According to HSE, the titanium–zirconium complex (Ti_{Hf}–Zr_{Hf}) in o-hafnium oxide [Pca21, #29] (charge -2, spin 1, about C1 symmetry, nucleus: O with 3 Hf at 2.11 to 2.17 Å and 1 Ti at 2.19 Å, 2.19 Å from the atom with the most spin) (remark: the electron may be partly the host's own) has a ¹⁷O principal hyperfine coupling constant (smallest in magnitude) of 1.41 MHz, a ¹⁷O principal hyperfine coupling constant (middle by magnitude) of 1.98 MHz, a ¹⁷O HFC principal value Aii (greatest in magnitude) of 3.17 MHz and a core contribution to the ¹⁷O Fermi contact term of 0.26 MHz.
According to PBE0-D3(BJ)//ωB97X-D3(BJ), the reactant complex of the gas-phase abstraction Rh(MeCp)(chd) + F → Rh(cyclo[C(CH2)CHCHCHCH])(chd) + HF (doublet; chd: 1,3-cyclohexadiene) (remark: not checked against measurements) has a ΔH_298 with respect to the isolated reactants of -194.8 kJ mol⁻¹.